DFT results

* 3C-silicon carbide (space group F4̄3m), Nb_C defect, 1×10²⁰ cm⁻³ defects in the +1 charge state, Nb displaced from the lattice site on relaxation, without phonon–carrier scattering: HSE06 (partly with r2SCAN force constants) + T-matrix and Boltzmann transport (remark: the same calculation in r2SCAN missed its lab check on dopants that give free carriers; the defect's scattering is probably a little low; from a small supercell, whose images affect the defect strongly) average inverse relaxation time for phonon-defect scattering at 2 THz 1.3 ns⁻¹, average inverse relaxation time for phonon-defect scattering at 3 THz 16 ns⁻¹, average inverse relaxation time for phonon-defect scattering at 4 THz 420 ns⁻¹, average inverse relaxation time for phonon-defect scattering at 6 THz 170 ns⁻¹, average inverse relaxation time for phonon-defect scattering at 8 THz 210 ns⁻¹, average inverse relaxation time for phonon-defect scattering at 12 THz 160 ns⁻¹
* Gd-doped monoclinic ZrO₂ (P21/c) with Gd on 6.25% of cation sites and charge-compensating vacancies on 1.56% of O sites, polar-phase (001) in-plane lattice, ε∥ = +3%, this phase in its lowest-energy epitaxial orientation, single quasirandom Zr₃₀Gd₂O₆₃ supercell: PBEsol (remark: not checked against measurements) relative energy with respect to the ferroelectric Pca2_1 film -103.5 meV per formula unit
* the reaction NH3* → NH2* + H* on Cu(111): optB88-vdW//rev-vdW-DF2 (remark: not checked against measurements) energy of reaction with all species adsorbed separately 0.57 eV
* initially bare NiO(100), after replacing 0.7 O per nm² by 2 Cl each, 1.38 nm² cell: HSE06//r2SCAN+rVV10 valence band edge of the slab, referenced to the vacuum level -6.25 eV, lowest unoccupied state of the slab, referenced to the vacuum level -2.85 eV